## RP Sr₄Hf₃O₁₀, (001) film at -2% biaxial strain, space group P21/c, the ideal Ruddlesden-Popper cell's axes a ≤ b
PBEsol on r²SCAN+rVV10 geometries results
remark: not checked against measurements; the Ruddlesden-Popper cell can't hold tilts that may lower it
average BEC of O along a: -2.66 e
bb component of the Born effective charge tensor averaged over O sites: -2.66 e
site-averaged BEC of O along c: -2.69 e

## a (100) superlattice of anatase TiO2 and GeO2, 3 and 1 cation planes in turn, stress-free, space group Pmma, the ideal anatase cell's axes
PBEsol on r²SCAN+rVV10 geometries results
remark: not checked against measurements
average BEC of O along a: -2.88 e
bb component of the Born effective charge tensor averaged over O sites: -2.95 e
site-averaged BEC of O along c: -2.61 e

## perovskite BaZrO₃ with 1 Sc_Zr and 1 Nb_Zr substitutions in 8 formula units, lowest arrangement found, stress-free, space group C2/m, pseudocubic axes a ≤ b ≤ c
PBEsol on r²SCAN+rVV10 geometries results
remark: not checked against measurements; its symmetry isn't settled
average BEC of O along a: -2.96 e
bb component of the Born effective charge tensor averaged over O sites: -2.96 e
site-averaged BEC of O along c: -2.94 e

## perovskite BaTiO₃:K,Ta with 1 K_Ba and 1 Ta_Ti per 8 formula units, one quasi-random cell, stress-free, space group Cm, pseudocubic axes a ≤ b ≤ c
PBEsol on r²SCAN+rVV10 geometries results
remark: not checked against measurements
average BEC of O along a: -3.00 e
bb component of the Born effective charge tensor averaged over O sites: -3.00 e
site-averaged BEC of O along c: -2.99 e

## perovskite SrZrO3 with 1 Mg for Zr and 2 Nb for Zr in 8 formula units, lowest arrangement found, stress-free, space group P-1, pseudocubic axes a ≤ b ≤ c
PBEsol on r²SCAN+rVV10 geometries results
remark: not checked against measurements
average BEC of O along a: -2.79 e
bb component of the Born effective charge tensor averaged over O sites: -2.76 e
site-averaged BEC of O along c: -2.77 e

## perovskite SrZrO₃ with 1 In_Zr and 1 Nb_Zr substitutions in 8 formula units, lowest arrangement found, stress-free, space group P-1, pseudocubic axes a ≤ b ≤ c
PBEsol on r²SCAN+rVV10 geometries results
remark: not checked against measurements
average BEC of O along a: -2.76 e
bb component of the Born effective charge tensor averaged over O sites: -2.77 e
site-averaged BEC of O along c: -2.78 e